## CoPt₂Pd₂ (I4/mmm), pressurized to 5 GPa
PBEsol results
calculated band gap: 0.0 eV

## Ti2AlN (P63/mmc), -0.75% biaxial strain in the (11-20) plane
r2SCAN results
calculated band gap: 0.0 eV
observed: unstrained Ti2AlN (MAX phase, P63/mmc): band gap 0 eV (a metal, no gap)

## HfTaSe₃Te (P3m1)
vdW-DF results
calculated band gap: 0.0 eV

## SnPtS4 (P-4m2)
HSE06 results
calculated band gap: 2.2 eV

## HfS₃ (hafnium trisulphide) (Cmcm), +2% isotropic strain within the (010) plane
N12-SX results
calculated band gap: 2.0 eV
observed: unstrained HfS3 (ZrSe3 type, P21/m): optical gap 2.8 eV (optical absorption)

## TiV₃C₂N₂ (P6̄m2)
r2SCAN results
calculated band gap: 0.0 eV

## Cu₃BiSe₄ (P4̄3m), lattice fixed to that of Cu₃BiS₄
HSE06 results
calculated band gap: 0.0 eV

## Co₄Ni₄N (I4/mmm), uniaxial strain ε = +3.6% along [001]
PBEsol results
calculated band gap: 0.0 eV

## Hf2NbSnS8 (P2/m), -1% uniaxial strain along [001]
LDA results
calculated band gap: 0.0 eV

## MoSn₂S₅Se (Cm)
HSE06 results
calculated band gap: 0.4 eV

## C₄H₁₀Cl₂N₁₀Zn (C2/c)
ωB97X results
calculated band gap: 10.6 eV

## ZrAs₂O₆F₂ (P3̄m1)
B1WC results
calculated band gap: 5.6 eV

## Na₃ScCl₆ (R3̄), lattice fixed to that of Na₃LuCl₆
DD-RSH-CAM results
calculated band gap: 8.3 eV

## YNbSe4 (I41/a)
LDA results
calculated band gap: 0.4 eV

## Na₃CrI₆ (P3̄1c)
PBE0 results
calculated band gap: 2.9 eV

## GeGa₄STe₆ (P3̄m1), lattice fixed to that of GeIn₄STe₆
HSE06 results
calculated band gap: 0.0 eV

## AgPO₃ (silver(I) metaphosphate) (R3̄), lattice fixed to that of AgVO₃
r2SCANh results
calculated band gap: 1.6 eV

## Y₅InN₆ (P2/m)
WC results
calculated band gap: 0.6 eV

## RuIrNi₄Al₂C (P4/mmm), under uniaxial strain of +3.6% in the [110] direction, other dimensions fixed
PBEsol results
calculated band gap: 0.0 eV

## Hf₄GaGeC₂ (P6̄m2)
HSE06 results
calculated band gap: 0.0 eV

## MnFe₃C₄ (Pmm2), lattice fixed to that of MnFe₃B₄
HSE06 results
calculated band gap: 0.0 eV

## KBaAs (P6̄2m), lattice fixed to that of KBaSb
MN12-SX results
calculated band gap: 0.8 eV

## TiTaGaC (P3̄m1), lattice fixed to that of HfTaGaC
PBEsol+DMFT results
calculated band gap: 0.0 eV

## PbCd₂SeTe₂ (P3m1), pressurized to 2 GPa
LC-ωPBE results
calculated band gap: 4.9 eV